Computed values

r2SCAN+rVV10 run on LiBaF3 (Pm-3m) finished: density = 5.38 g/cm³, energy above competing phases = -38 meV/atom, cohesive energy = 5.15 eV/atom; vs expt.: density = 5.2 g/cm³